Calculated properties

When the nucleophilic cleavage by F⁻ of the Si–N bond in the Si(NH2)F2-N(SiH3)2 cluster model of Si3N4 in aqueous media (microsolvated by 3 extra waters, 1 mol/L etchant, associative route) is calculated with ωB97M-V/C-PCM//B3LYP-D4 (remark: this method missed its lab check; probably overstates the barrier, as another protonated group would leave first; ωB97M-V's Si-N barriers are far below those from measured etch rates), the log₁₀(k_TST/s⁻¹) per bond (25 °C, [etchant] = 1 M) is -0.2.
When the reaction TaCl5 → TaCl4* + Cl* (dissociative adsorption) on bare p(2×2)-reconstructed Si(100) with tilted dimers (lateral cell size 1.18 nm²) is calculated with rev-vdW-DF2//r2SCAN+rVV10 (remark: not checked against measurements), the ΔE_ads of the pre-reaction complex (negative when bound) is -1.30 eV, the energy change on forming the product from the separated reactants is -2.26 eV and the energy of reaction from the separated reactants to the product, minimized over the sites tried is -2.33 eV.
When Sc migration by the vacancy mechanism in MoP [P-6m2] (on Mo's site, paired with a vacancy of Mo, rich limits set by the pure elements or spontaneous vacancies, ignoring other compounds) is calculated with PBEsol on r2SCAN geometries (remark: the same calculation in r2SCAN missed its lab check; a structure wasn't relaxed in its final electronic state; diffusion in real samples may be far faster), the Ea for diffusion, equilibrium cv, Mo-rich is 6.46 eV and the Ea for diffusion, equilibrium cv, P-rich is 4.93 eV.
When a Ti atom (bonded to 5 N at 2.06 to 2.15 Å and 1 O at 2.15 Å; bonded to the added O; 2.2 Å into the electrode from the electrode's outer plane) at interstitial O (2.3 Å into the electrode from the electrode's outer plane) in a stack of TiN(001)/amorphous ZrO2/TiN(001) with an excess of 5.2 O atoms nm⁻² is calculated with LAK ΔSCF on r2SCAN geometries (remark: atoms' shifts narrowly missed their lab check; one small model of the interface; includes a wider rearrangement of the stack; atoms move off their sites), the Ti 2p CLS vs. the same atom with the defect absent is 0.05 eV.